- Cu<sub>2</sub>SnTe<sub>3</sub> [Imm2]: MS-PBEl density of states within about 0.2 eV of the Fermi energy 0.117 states/eV per atom